{"compound": "RuSn4", "space_group": "Ccce, orthorhombic", "method": "DFT (r2SCAN)", "mean atomic volume [Å3/atom]": 24}